Simulation summary

hexagonal TiNbAlC (No. 186) was studied in GGA-PBE, where its energy of formation equals -0.7 eV/atom.

ZnSnCd2O4 (I4mm) was studied in GGA-PBE (remark: doubtful: it includes the strain energy of another functional's geometry), where its energy of formation equals -1.0 eV/atom.

Within PBE+U, orthorhombic Rb<sub>2</sub>VOF<sub>4</sub> (No. 63) is found to have an energy of formation of -3.0 eV/atom.

Tl2BiSbTe4 (C2/m) was studied in r²SCAN, where its energy of formation equals -0.3 eV/atom.

hexagonal NbMnSi (No. 189) was studied in WC, where its energy of formation equals -0.6 eV/atom.

FeInGaO4 (R3m) was studied in r²SCAN (remark: not the ground state; doubtful: it includes the strain energy of another functional's geometry), where its energy of formation equals -1.7 eV/atom.

Within rSCAN, K4AlTaCl12 (R-3m) (remark: doubtful: it includes the strain energy of another functional's geometry) is found to have an energy of formation of -1.9 eV/atom.

Within GGA-PBEsol, fluorite-type nickel disilicide is found to have an energy of formation of -0.4 eV/atom. Measurements on NiSi2 (Fm-3m) find a formation enthalpy of -94.2 kJ/mol (298 K).